Formula; Symmetry; System; Method; Remark; Surface energy [J/m²]
CaScZnGa; F-43m; (110) surface, 4.9 Å film; DFT-HSE06; doubtful: it includes the strain energy of another functional's geometry; 0.71
NbRu5Al4; P4/mmm; (110) surface, 6.4 Å film; PET-OMAD-S (machine-learned potential); -; 2.41
W₄Mo₄Cr intermetallic; Fmmm; (010) surface plane, 9.3 Å film; DFT-PBEsol; -; 3.52
RuCo₂Ni intermetallic; R3m; (112̄0) surface plane, 7.6 Å film; PET-OMat-S (machine-learned potential); -; 2.38
Mg₃WRh₄ intermetallic; I4/mmm; (100) surface plane, 4.3 Å film; DFT-PBEsol; -; 1.75
VAl5; P6322; (10-10) surface, 4.2 Å film; r²SCAN+D3(BJ); -; 1.88
ScNi₂Al₂ intermetallic; P4/nmm; (100) surface plane, 7.6 Å film; DFT-r2SCAN; -; 1.68
tantalum niobium oxide (TaNb₂O₆); P4₂/mnm; (001) surface plane, 13.1 Å film; PET-OMat-S (machine-learned potential); -; 1.10
perovskite CdSnO₃; -; (001) surface plane, 11.0 Å film; HSE03; doubtful: it includes the strain energy of another functional's geometry; 1.20
Ru₃Co₂Ni intermetallic; P3m1; (112̄0) surface plane, 7.9 Å film; DFT-HSE06; doubtful: it includes the strain energy of another functional's geometry; 2.58
Mg₃Sc₃Pd₂Au intermetallic; P6̄2m; (101̄0) surface plane, 6.2 Å film; DFT-HSE06; doubtful: it includes the strain energy of another functional's geometry; 1.24
InHBr; C2/m; (001) surface plane, 13.4 Å film; DFT-r2SCAN; -; 0.08
Ti3Ni5; P4/mmm; (110) surface, 4.3 Å film; DFT-HSE06; doubtful: it includes the strain energy of another functional's geometry; 1.95
SnGeO₄; C2/m; (001) surface plane, 7.4 Å film; SevenNet-0+D3(BJ) (machine-learned potential); -; 0.60
Sr₂Ag intermetallic; C2/m; (001) surface plane, 22.5 Å film; PET-OMat-S (machine-learned potential); -; 0.30
potassium telluride (KTe); P6₃/mmc; (112̄0) surface plane, 11.1 Å film; PET-OMat-S (machine-learned potential); -; 0.21
Cd5S2Se3; R3m; (11-20) surface, 6.3 Å film; DFT-HSE06; -; 0.36
HgZnSSe; Pm; (010) surface plane, 10.1 Å film; PET-MAD-S 1.6 (machine-learned potential); -; 0.26
PtCuAl; F-43m; (110) surface, 6.1 Å film; DFT-r2SCAN; -; 1.30
Al₂B₂P₃Sb; R3m; (112̄0) surface plane, 9.1 Å film; DFT-PBEsol; -; 0.84
zirconium aluminum nitride (Zr₃AlN); Cmcm; (110) surface plane, 12.8 Å film; BEEF-vdW; doubtful: it includes the strain energy of another functional's geometry; 2.11
Cd3Zn2S3Se2; Imm2; (100) surface, 6.0 Å film; PET-MAD-S 1.6 (machine-learned potential); -; 0.47
YNi₂CuGa₄ intermetallic; R3̄m; (112̄0) surface plane, 10.1 Å film; HSEsol; doubtful: it includes the strain energy of another functional's geometry; 1.41
Pb₄SnSe₂Te₃; C2/m; (010) surface plane, 8.9 Å film; DFT-r2SCAN; -; 0.24